Simulation summary

| Crystal | Symmetry | Case | Theory | Frequency below which heat is carried in 100 nm grains (50%) [cm-1] | Frequency below which heat is carried in 100 nm grains (90%) [cm-1] |
|---|---|---|---|---|---|
| CdSeO₃ | Pnma | at 300 K | r²SCAN | 67 | 168 |
| IrGeP | Pmn2₁ | at 300 K | r²SCAN | 106 | 175 |